With r2SCAN+rVV10, we obtain for Ag3 Ge1 In1 O5 (#2) a density of 7.07 g/cm³, an energy above competing phases of 20 meV/atom and a cohesive energy of 4.15 eV/atom. Calculations on Al2 Mg1 Se4 (#166) with r²SCAN yield a mass that the first step gives off as Se of 60.1 %. Calculations on Ag3 As2 (#164) with r2SCAN+rVV10 yield a magnetic moment of 0.0 μB/atom. Calculations on In2 Li1 N5 Si2 (#4) with r²SCAN yield a formation energy of -0.8 eV/atom. With HSE, we obtain for zinc-blende LiI a calculated band gap of 5.4 eV. Experimentally, LiI (Fm-3m) has a band gap of 5.9 eV. Calculations on B1 Co1 Pd5 Si1 (#26) with r²SCAN yield a formation energy of -0.3 eV/atom. With r²SCAN, we obtain for the (100) surface plane of Be4 Ga2 Ge3 N10 Si1 (#4) an ionization potential of 6.0 eV. Calculations on Cr1 N2 Na1 (#122) (spin polarization neglected) with r²SCAN yield a volume of 13 Å³/atom. Calculations on B1 LaBi with r²SCAN yield a density of 7.82 g/cm³, an energy above competing phases of -269 meV/atom, a cohesive energy of 4.42 eV/atom and a states at Fermi level of 0.07 per eV per atom. With r2SCAN+U, we obtain for CoF3 (Cmmm) a formation energy of -2.1 eV/atom. Experimentally, CoF3 (R-3c) has a formation enthalpy of -790 kJ/mol (298 K). With r²SCAN, we obtain for La2 O11 Si3 Th1 (#201) a bulk modulus of 179 GPa. With r²SCAN, we obtain for Si5 Y2 (#1) a volume of 20 Å³/atom. With r²SCAN, we obtain for Ca3Zr4As3 (I4/mmm) a largest atomic moment of 0.07 μB, a magnetisation of 0.00 T, a size of the spin polarisation at Fermi level of 0.00 % and a lead of parallel spins over the best other order of -54 meV per magnetic atom. Calculations on Ba13 S3 Se9 (#146) with r2SCANh yield a calculated least direct gap of 0.24 eV, a density of 4.63 g/cm³ and an energy above competing phases of 21 meV/atom. Calculations on Ni1 O2 Rb1 (#122) with r²SCAN yield a magnetic moment of 0.0 μB/atom. With r²SCAN, we obtain for As2 Ga3 Ni6 Si1 (#31) a volume of 13 Å³/atom. With r2SCAN+U, we obtain for Cu1 O2 Ti1 (#2) a formation energy of -2.3 eV/atom. Calculations on C₅H₄ (#1) with r2SCAN+rVV10 yield a bulk modulus of 38 GPa. With r²SCAN, we obtain for the (112) surface plane of Nb1 Si1 (#63) a work function of 4.1 eV. Calculations on Fe5 Pb1 Y12 (#71) (temperature: 300) with r²SCAN yield a share of the heat-carrying phonons' scattering that is by four-phonon collisions at 300 K by the Boltzmann equation in r2SCAN of 4.7 % and a free path beyond which half of the heat is carried at 300 K by the Boltzmann equation in r2SCAN of 25.9 nm. With r²SCAN, we obtain for Al5 N4 (#36) a magnetic moment of 0.0 μB/atom. Calculations on B1 Hf2 (#12) with r²SCAN yield a volume of 16 Å³/atom. Calculations on Mg2 O4 Ta1 (#8) with r²SCAN yield a calculated least direct gap of 0.80 eV. With r2SCAN+U, we obtain for Ni2 O7 V2 (#43) a largest altermagnetic splitting of 0.46 eV, a mean altermagnetic splitting of 0.049 eV and a lead of the best altermagnetic order over the best other of 0.3 meV per magnetic atom.